Calculations on a free-standing 0.84 nm thick (001) film of NiSi (space group Pnma) (12 atomic layers, both faces Si-terminated and cut 0.59 Å above the next Ni layer, with 5.9 H atoms/nm² adsorbed in an ordered layer on the top face, 300 K, current along [010], by projection on atomic spheres) with r2SCAN yield a share of the ballistic conductance (layer 12 from the top, Si) of 5.3 %.
Calculations on a free-standing [21̄1̄0] nanowire (d = 0.8 nm) of ruthenium (space group P6₃/mmc, no. 194) (10-atom repeat unit, axial transport at 300 K, atomic-sphere projection) with r2SCAN (remark: magnetic here, unlike the bulk, perhaps spuriously; functionals differ widely on its moments) yield a share of the ballistic conductance (on the undercoordinated atoms) of 87.0 %.
With r2SCAN, we obtain for an isolated 1.07 nm thick (111) slab of nickel monoaluminide (space group Pm3̄m, no. 221) (13 atomic planes, Al termination on each side, ordered H adsorption on the top surface at 7.1 atoms nm⁻², [101̄] transport at 300 K, from projections onto atom-centered spheres) a share of the ballistic conductance (layer 12 from the top, Ni) of 12.7 % and a share of the ballistic conductance (layer 13 from the top, Al) of 2.5 %.
Calculations on an isolated 1.31 nm thick (100) slab of cobalt monosilicide (space group P2₁3, no. 198) (24 atomic layers, both surfaces Co/Si-terminated and cut 0.87 Å above the next Co/Si plane, T = 300 K, transport along the higher-conductivity in-plane <100> direction, projected onto atomic spheres) with r2SCAN (remark: magnetic here, unlike the bulk, perhaps spuriously; functionals differ widely on its moments) yield a share of the ballistic conductance (layer 7 from the top, Si) of 0.6 %, a share of the ballistic conductance (layer 8 from the top, Co) of 8.7 %, a share of the ballistic conductance (layer 9 from the top, Co) of 7.2 %, a share of the ballistic conductance (layer 10 from the top, Si) of 0.4 %, a share of the ballistic conductance (layer 11 from the top, Si) of 0.4 % and a share of the ballistic conductance (layer 12 from the top, Co) of 4.6 %.
With PBEsol, we obtain for a free-standing 4.98 nm thick (111) film of Pt (space group Fm-3m) (22 atomic layers, 300 K, current along [10-1], by projection on atomic spheres) a share of the ballistic conductance (layer 7 from the top) of 4.5 %, a share of the ballistic conductance (layer 8 from the top) of 4.6 %, a share of the ballistic conductance (layer 9 from the top) of 4.5 %, a share of the ballistic conductance (layer 10 from the top) of 4.6 % and a share of the ballistic conductance (layer 11 from the top) of 4.6 %.
Calculations on a free-standing 1.77 nm thick (001) film of NbAs (space group I41md) (12 atomic layers, unlike faces with the top one Nb-terminated, with 8.3 N atoms/nm² adsorbed in an ordered layer on the top face, 300 K, current along the less conductive in-plane <100> axis, by projection on atomic spheres) with r2SCAN yield a share of the ballistic conductance (layer 6 from the top, As) of 2.2 %, a share of the ballistic conductance (layer 7 from the top, Nb) of 13.0 %, a share of the ballistic conductance (layer 8 from the top, As) of 1.4 %, a share of the ballistic conductance (layer 9 from the top, Nb) of 9.4 %, a share of the ballistic conductance (layer 10 from the top, As) of 2.0 % and a share of the ballistic conductance (layer 11 from the top, Nb) of 11.2 %.
With r2SCAN, we obtain for a free-standing 0.76 nm thick (111) film of RuSi (space group Pm-3m) (9 atomic layers, both faces Si-terminated, 300 K, current along [10-1], by projection on atomic spheres) a share of the ballistic conductance (layer 1 from the top, Si) of 4.9 %, a share of the ballistic conductance (layer 2 from the top, Ru) of 23.3 %, a share of the ballistic conductance (layer 3 from the top, Si) of 4.0 %, a share of the ballistic conductance (layer 4 from the top, Ru) of 17.2 % and a share of the ballistic conductance (layer 5 from the top, Si) of 1.4 %.
Calculations on an isolated 1.78 nm thick (101̄0) slab of tantalum nitride (space group P6̄m2, no. 187) (14 atomic layers thick, different top and bottom surfaces, topmost layer Ta, current flow along [0001] at 300 K, from projections on atom-centered spheres) with r2SCAN yield a share of the ballistic conductance (layer 7 from the top, Ta) of 4.0 %, a share of the ballistic conductance (layer 8 from the top, N) of 0.5 %, a share of the ballistic conductance (layer 9 from the top, Ta) of 3.8 %, a share of the ballistic conductance (layer 10 from the top, N) of 1.0 %, a share of the ballistic conductance (layer 11 from the top, Ta) of 10.8 % and a share of the ballistic conductance (layer 12 from the top, N) of 0.9 %.